First-principles data

formula  symmetry  case  method  workfunction [eV]
PtB  P-3m1  (11-20) surface, 7.7 Å film  DFT (r2SCAN)  5.18
AlCo6Fe5 (001)  Immm, no. 71  17.9 Å thick  hybrid DFT (HSE06)  4.88